Compound; Space group; System; Functional; Formation energy [eV]
Ga3AlP4; Amm2, No. 38; neutral P vacancy (V_P) (next to 4 Ga), 32-atom cell, μ_i = μ_i(pure element); PET-OMat-S (machine-learned potential); 3.13
CdHg2SeTe2; P3m1, No. 156; neutral Cd vacancy (V_Cd), 24-atom cell, μ_i = μ_i(pure element); SevenNet-0 (machine-learned potential); 1.68